| formula | case | functional | remark | ¹⁷O quadrupole coupling C_Q (eQV_zz/h) [MHz] |
|---|---|---|---|---|
| amorphous In-Ga-Zn-O (In:Ga:Zn = 1:1:2) | O atom (bonded to 1 Ga and 2 Zn; 3.13 Å from the defect) at interstitial H (charge -1; as a hydroxyl; nearest metals Zn at 2.6 Å, Zn at 2.6 Å, Ga at 2.6 Å, Ga at 2.6 Å and In at 2.9 Å) | HSE06 on r2SCAN geometries | such values missed their lab check; a learned potential made the glass; metals trap two of the electrons, and in HSE06 such forms are almost never as stable as charge +1; includes a lasting rearrangement of the glass | 5.14 |
| a-InGaZnO₄ obtained at a quenching rate of 3 K ps⁻¹ | O atom (bonded to 1 In, 2 Ga and 1 Zn; 3.24 Å from the defect) at interstitial H (charge -1; as H on metal; nearest metals Zn at 1.7 Å, Zn at 1.9 Å, In at 2.2 Å, Ga at 2.7 Å and Ga at 3.1 Å) | LAK on r2SCAN geometries | such values missed their lab check; a learned potential made the glass; usually not the lowest form at this charge; includes a lasting rearrangement of the glass | 2.74 |